Simulation summary

We ran HISS on N on O's site with added F near the interface of amorphous Al2O3 on amorphous InGaZnO4 (6.5 Å into the amorphous InGaZnO4 from interface 1) (remark: one site in one model; a metastable level in HSE06; the glass itself may hold the carrier; includes a wider rearrangement of the stack; its depth differs with its charge; the same calculation in HSE06 missed its lab check) and found that its (+1/0) charge transition level above the a-InGaZnO4 VBM is 3.38 eV.

When an O vacancy with added N near the interface of amorphous SiO2 on amorphous InGaZnO4 (2.2 Å into the amorphous InGaZnO4 from interface 1) is calculated with HSE06 (remark: one site in one model; the glass itself may hold the carrier; the passivant doesn't stay bonded at the defect; includes a wider rearrangement of the stack; an unsure charge correction; this method missed its lab check), the (+5/+2) charge transition level above the a-InGaZnO4 VBM is 1.72 eV.